DFT results

- Sc4AlGaN6 (space group C2/m), (010) face, film thickness 9.2 Å: GGA-PBEsol valence band maximum below the vacuum level 3.51 eV
- Ga2SeS (space group P3m1), two-dimensional crystal, layer count 1: PBE+D3(BJ) (remark: doubtful) valence band maximum below the vacuum level 6.21 eV
- Sb8TeS11, two-dimensional crystal: DFT-LDA (remark: doubtful) valence band maximum below the vacuum level 5.35 eV
- Ta2O5 (space group Cmmm), (010) surface, 13.0 Å film: PW91 valence band maximum below the vacuum level 5.65 eV
- BeCd4Se2Te3 (space group Cm), (010) face, film thickness 4.3 Å: HSE06@PBE valence band maximum below the vacuum level 6.11 eV
- Sb2S3 (space group Pnma), sheet, 2 layers: DFT-LDA valence band maximum below the vacuum level 5.58 eV
- TaGe2Sb (space group R3m), (11-20) face, film thickness 3.7 Å: r²SCAN valence band maximum below the vacuum level 4.98 eV
- CsLuS2 (space group R-3m), (11-20) face, film thickness 4.0 Å: r²SCAN valence band maximum below the vacuum level 5.20 eV